Computed values

Task: estimate the LAK on r²SCAN geometries result for a Zn atom (bonded to 4 O; to 5 O without the defect; 2.59 Å from the defect) at an O vacancy with one H 2.6 Å away (charge -1; as H on metal; the missing O was bonded to 2 In and 2 Zn; the metals nearest to the vacant site are In at 1.6 Å, In at 1.9 Å, Zn at 2.6 Å, Zn at 2.7 Å and Zn at 2.9 Å) in In-Ga-Zn oxide (amorphous, 5:1:6 metal atomic ratio) (remark: such values missed their lab check; a learned potential made the glass; it may ionize in a larger cell; metals trap two of the electrons, and in HSE06 such forms are almost never as stable as charge +1).
Answer: quadrupole coupling C_Q of ⁶⁷Zn 31.9 MHz

Task: estimate the r²SCAN+rVV10 result for restructured clean β-Si3N4(0001) after a surface chlorine uptake of 2.7 atoms nm⁻² (A = 1.50 nm² per surface cell) (remark: a rebuilt layer, which a real surface needn't reach; from a provisional projection).
Answer: mean ICOHP of the intact back bonds to N before the modification (surface Si bonded to 1 Cl of the added atoms) -8.23 eV and mean ICOHP of the intact back bonds to N after the modification (surface Si bonded to 1 Cl of the added atoms) -7.76 eV

Q: What does r²SCAN-D4//ωB97X-D3(BJ) give for the reactant complex of the gas-phase protolysis MoCp2Cl2 + HCOOH → Mo(HCOO)CpCl2 + CpH (multiplicity: singlet) (remark: not checked against measurements)?
A: The enthalpy at 298 K relative to the separated reactants is -52.7 kJ/mol.

Q: What does LC-ωPBE give for a Ge3≡Ge• dangling bond near the GeO2/Ge(001) interface (1.5 Å into the Ge from interface 2, total charge 0, reaction: Ge• + H2O → Ge-OH + H) (remark: one path at one site in one model; more than one step, with one saddle converged; not checked against measurements)?
A: The energy of the transition state relative to the neutral dangling bond alone and H2O in the gas is 1.53 eV.

Q: What does DD-r²SCAN give for a zirconium–copper defect pair (Zr_Hf–Cu_i) in m-HfO2 (lowest formation energy configuration for each q) (remark: not checked against measurements)?
A: The transition level above valence band (+2/+1) is 3.06 eV, the pressure coefficient of the transition level's height above the valence band (+2/+1) is -5 meV/GPa and the pressure coefficient of the transition level's depth below the conduction band (+2/+1) is 13 meV/GPa.

Task: estimate the r2SCAN result for a silicon–zinc defect pair (Si_Ga–Zn_Ga) in beta-Ga2O3 (charge +1, at a 4-fold site of Ga, C1 symmetry, local vibrational mode: the 3rd highest of 4, mainly a stretch of O-Si) (remark: its lab check passed, but had no case like this).
Answer: isotope shift of the harmonic wavenumber (³⁰Si in place of ²⁸Si at the defect's Si) -7.8 cm-1 and isotope shift of the harmonic wavenumber (¹⁸O in place of ¹⁶O at an O 1.66 Å from the defect's Si) -20.3 cm-1

Q: What does PBEsol give for Al3Sc [Pm-3m] (L12 structure, in biaxial tension in (111), equal strains in the plane, free along its normal) (remark: not checked against measurements; in r2SCAN an instability sets in before the peak)?
A: The ideal biaxial strength (first peak of the true stress) is 14.1 GPa and the engineering biaxial strain at the peak stress is 22 %.

Task: estimate the r2SCAN result for amorphous Ta39Al14N47 with one Ta atom replaced by K (site average) (remark: not checked against measurements; a learned potential made the glass).
Answer: substitution energy (against bulk K and bulk Ta) 3.11 eV

Q: What does r²SCAN-D4/SMD//B3LYP-D4 give for Si–N bond rupture upon H3PO4 attack on the silicon nitride model compound Si(OH)3-NHSi(NH2)3 in aqueous media (3 added explicit waters, c(etchant) = 1 mol/L, associative path instead of the lowest path located) (remark: this method missed its lab check; ωB97M-V's Si-N barriers are far below those from measured etch rates)?
A: The Gibbs energy barrier at 25 °C (largest rise from the reactants or any minimum reached first) is 51.7 kJ/mol.

Task: estimate the r²SCAN molecular dynamics result for the recoil ejection of OH from the surface of α-cristobalite SiO2(101) bearing 4.9 F per nm², subsequently dosed with 0.6 HF per nm² (surface-normal impulse toward the vacuum on all of OH, linked to the slab by 1 O–Si bond, its O located 0.61 Å below the uppermost atom, 1.63 nm² cell at 0 K) (remark: not checked against measurements; the threshold for a recoil of one of its atoms alone could be quite different).
Answer: threshold recoil energy 8.00 eV and ratio of the threshold recoil energy to the frozen-atom removal energy 1.34

Q: What does r²SCAN+rVV10 give for AsH3 adsorbed on fluorinated wurtzite ZnO(10-10), with 11.9 F per nm² (coverage 0.75 per nm², intact) (remark: the surface is metastable, as it has a lower form)?
A: The net Bader charge on the adsorbate is 0.19 e and the vacuum level shift on adsorption is -0.44 eV.

Task: estimate the BEEF-vdW on rev-vdW-DF2 geometries result for an ordered monolayer of the thiol C4H10S (R-SH → RS* + ½ H2, R = butyl) on bare β-Mo2N(001) (3.69 molecules per nm², 2 per cell) (remark: not checked against measurements; r2SCAN+rVV10's magnetism here may be an artefact; the uncoated surface has a lower, rebuilt form).
Answer: reaction energy per molecule (from the uncoated surface and the gas, negative if favourable) -1.93 eV

Task: estimate the optB88-vdW//rev-vdW-DF2 result for SiH3N(CH3)2 on the Si-terminated CoSi2(111) surface bearing 1.3 N,N′-diisopropylacetamidinate ligands per nm² (1.49 nm² cell, iPr-amd: N,N'-diisopropylacetamidinate) (remark: the same calculation in rev-vdW-DF2 missed its lab check on clean surfaces; it may split as it lands; the clean surface's cell may differ in width).
Answer: change in adsorption energy from the clean surface (positive if weaker) 0.68 eV

Q: What does r2SCAN give for the 9 non-hydroxyl O atoms (those within 4 Å of the defect) at interstitial H (charge +1; as a hydroxyl; nearest metals Ga at 2.4 Å, Zn at 2.6 Å, Zn at 2.9 Å, Ga at 3.2 Å and Zn at 3.2 Å) in amorphous Ga-Zn mixed oxide with a molar Ga-to-Zn ratio of 1:1 (remark: not checked against measurements; a learned potential made the glass; includes a lasting rearrangement of the glass; without the cell's charged background, about 0.2 eV higher per unit of positive charge)?
A: The mean initial-state O 1s binding-energy shift (relative to the same atoms without the defect) is -0.18 eV.

Q: What does r²SCAN on HSE06 geometries give for vanadium (V, which isn't a vacancy) on Si's site in 4H-SiC [P63mc] (4H polytype, charge 0, spin 1/2, on the quasi-cubic site of Si, about Cs symmetry, nucleus: C with 3 Si at 1.86 to 1.89 Å and 1 V at 1.95 Å, 1.95 Å from the atom with the most spin, mean of 3 alike)?
A: The net spin on the atom (in its Voronoi cell) is -0.012 electrons.

Task: estimate the rev-vdW-DF2 result for HBr/C54-TiSi2(131) (Si/Ti-terminated, axis convention a < b < c) (remark: this method missed its lab check; some starts fell apart, so it may be short-lived).
Answer: adsorption energy (negative if bound) -0.68 eV